Simulation summary

1. cubic tantalum(IV) carbide (TaC) (Fm-3m, #225), tensile axis ∥ [100], all other σ$_{ij}$ = 0: PBEsol (remark: the same calculation in r2SCAN missed its lab check; in r2SCAN an instability sets in before the peak) ideal strength in tension (first peak of the true stress vs. strain curve) 45.7 GPa
2. the gas-phase reaction InH → In + H: a collision-limit estimate on CCSD(T)//PBE0-D3(BJ) (remark: not checked against measurements; spin-orbit coupling is treated only roughly) log10 of the upper limit to the high-pressure-limit rate constant (s⁻¹) at 200 °C -11.7, log10 of the upper limit to the high-pressure-limit rate constant (s⁻¹) at 300 °C -7.1, log10 of the upper limit to the high-pressure-limit rate constant (s⁻¹) at 400 °C -3.8
3. Ge-Si bond breaking by OH⁻(aq) in SiGe modeled as a GeH(OH)$_{2}$-SiH$_{3}$ cluster, with 3 extra explicit water molecules and 1 M etchant, via an associative route: LC-ωPBE-D3(BJ)/SMD//B3LYP-D4 (remark: this method missed its lab check) reactant-complex free energy at 25 °C, referenced to the free reactants 21.2 kJ/mol, relative Gibbs energy of TS1 (Ge-O bond forming and H transfer, 25 °C, separated reactants taken as zero) 35.4 kJ/mol, Gibbs free energy of the first intermediate (adduct) relative to the separated reactants at 25 °C 33.1 kJ/mol, relative free energy of TS2 at 25 °C (Ge-Si cleavage, separated reactants taken as zero) 97.9 kJ/mol, relative Gibbs energy ΔG of INT2 (bond cleaved, incoming group bound to the central atom, 25 °C, separated reactants as zero) 86.2 kJ/mol, free energy of the H-transfer transition state TS3 relative to the isolated reactants at 25 °C 92.8 kJ/mol
4. 4H-carborundum (P6$_{3}$mc, #186), carbon-site vacancy, at the k site of the C sublattice, magnetization 1 μB (charge state +1) and 0 μB (charge state 0), metastable geometry in charge state 0: HSE06 (remark: such values missed their lab check) emission bandwidth at 0 K for electron capture by a center of charge +1 0.40 eV, FWHM at 0 K of the luminescence from hole capture by a centre of charge 0 0.44 eV